Computed values

alpha-Al₂O₃, aluminum-site antimony, charge +1, spin 1/2, about C3 symmetry, nucleus: Sb with 6 O at 2.03 to 2.11 Å, part of the defect and with the most spin by r²SCAN on HSE06 geometries (remark: this charge is never the stable one; the isotropic part lacks core polarization; in a test radical the isotropic part was over 25% off the all-electron value) -> isotropic ¹²¹Sb hyperfine coupling a 17553 MHz, axial ¹²¹Sb hyperfine coupling b (A∥ = a + 2b) 52.5 MHz